First-principles data

CH₂OH/Ru(0001) with 1.3 EtCp nm⁻² preadsorbed, cell cross-section 1.59 nm^2
functional: rev-vdW-DF2
q_Bader(ads): -0.31 e
change in surface work function after adsorption: -0.18 eV
highest harmonic vibrational frequency of the adsorbate: 3420 cm⁻¹

SiH₄ on (CH₃)₃CN-precovered Mo(110) (2.9 (CH₃)₃CN/nm²), cell cross-section 1.75 nm^2
functional: rev-vdW-DF2
remark: it may split as it lands
q_Bader(ads): -0.72 e
change in surface work function after adsorption: -0.02 eV
highest harmonic vibrational frequency of the adsorbate: 2092 cm⁻¹